When the Ir3Zn2Ga(010) surface in Cmmm (12.7-Å-thick slab) is calculated with r2SCAN meta-GGA, the DOS within ~0.2 eV of EF is 0.629 states/eV per atom.
We ran r2SCAN meta-GGA on Ag2CrBr6 in R-3 and found that its DOS within ~0.2 eV of EF is 0.742 states/eV per atom, its electron spin polarization in an energy window around EF is 65.37 % and its largest on-site spin moment is 3.043 Bohr magnetons.
When the Pt2GeSi2(100) surface in P2_1/m (11.9-Å-thick slab) is calculated with r2SCAN meta-GGA, the DOS within ~0.2 eV of EF is 0.399 states/eV per atom.
When Pd7BiTe2 in I4/mmm is calculated with r2SCAN meta-GGA, the DOS within ~0.2 eV of EF is 0.433 states/eV per atom.
When the Hf3Ti2TaN6(010) surface in C2/m (9.3-Å-thick slab) is calculated with r2SCAN meta-GGA, the DOS within ~0.2 eV of EF is 0.423 states/eV per atom.
We ran DFT (PBEsol) on the (001) surface of Co4AgSe8 in F-43m (14.9 Å film) and found that its DOS within ~0.2 eV of EF is 0.576 states/eV per atom.
We ran r2SCAN meta-GGA on the AuAgIn(110) surface in I4mm (4.5-Å-thick slab) (remark: doubtful) and found that its DOS within ~0.2 eV of EF is 0.558 states/eV per atom.
When a (100) film of BaZn2InSn (ca. 9 Å thick, in the ordered crystal's own setting, outermost In sites occupied by Tl) is calculated with vdW-DF-C09 (remark: doubtful), the DOS within ~0.2 eV of EF is 0.419 states/eV per atom.
When the SrCoRuGe2(100) surface in I-4m2 (4.1-Å-thick slab) is calculated with DFT (PBEsol), the DOS within ~0.2 eV of EF is 0.963 states/eV per atom and the electron spin polarization in an energy window around EF is -38.23 %.
When the WCo3(100) surface in Pmmn (4.0-Å-thick slab) is calculated with DFT (PBEsol), the DOS within ~0.2 eV of EF is 1.065 states/eV per atom, the electron spin polarization in an energy window around EF is -43.34 % and the largest on-site spin moment is 0.994 Bohr magnetons.
We ran BLYP on CoPd4Al5 in P4/mmm and found that its DOS within ~0.2 eV of EF is 0.352 states/eV per atom, its electron spin polarization in an energy window around EF is -0.12 % and its largest on-site spin moment is 0.463 Bohr magnetons.
We ran PBEsol+D3 on the elemental tin(0001) surface in P6_3/mmc (hydrogen-terminated film, 22.7 Å thick) and found that its DOS within ~0.2 eV of EF is 0.025 states/eV per atom.
When the (100) surface of Sn2HgBi2 in P-1 (13.2 Å film) is calculated with DFT-LDA, the DOS within ~0.2 eV of EF is 0.476 states/eV per atom.
When the Ag3CuIn3(0001) surface in P6_3/mmc (11.2-Å-thick slab) is calculated with DFT (PBEsol), the DOS within ~0.2 eV of EF is 0.393 states/eV per atom.
We ran HISS on SrCo2Sb2 in I4/mmm and found that its DOS within ~0.2 eV of EF is 0.297 states/eV per atom, its electron spin polarization in an energy window around EF is -34.95 % and its largest on-site spin moment is 1.844 Bohr magnetons.
When Ti2WB2 in P4/mbm is calculated with HSE06 hybrid DFT, the DOS within ~0.2 eV of EF is 0.346 states/eV per atom.
When the In5Sn2(001) surface in C2/m (22.1-Å-thick slab) is calculated with MS-B86bl (remark: doubtful), the DOS within ~0.2 eV of EF is 0.476 states/eV per atom.
We ran HSE06 hybrid DFT on the NbMoSi(001) surface in Pnma (8.0-Å-thick slab) and found that its DOS within ~0.2 eV of EF is 0.537 states/eV per atom.
We ran HSE06 hybrid DFT on the ScPd6Ga2(010) surface in C2/m (6.7-Å-thick slab) and found that its DOS within ~0.2 eV of EF is 0.315 states/eV per atom.
We ran vdW-DF3-opt1 on the Au4Cu2Zn3(010) surface in C2/m (7.6-Å-thick slab) (remark: doubtful) and found that its DOS within ~0.2 eV of EF is 0.336 states/eV per atom.
When the (100) surface of CaRhGeSi2 in I4mm (4.2 Å film) is calculated with WC (remark: doubtful), the DOS within ~0.2 eV of EF is 0.548 states/eV per atom.
When the YGe(001) surface in I4_1/amd (10.6-Å-thick slab) is calculated with DFT (PBEsol), the DOS within ~0.2 eV of EF is 0.751 states/eV per atom.
We ran r2SCAN meta-GGA on the (110) surface of Y2PtAl in P4/mmm (7.5 Å film) and found that its DOS within ~0.2 eV of EF is 0.757 states/eV per atom.
We ran TM on the Hf3NbC2Si2(11-20) surface in P3m1 (6.4-Å-thick slab) and found that its DOS within ~0.2 eV of EF is 0.583 states/eV per atom.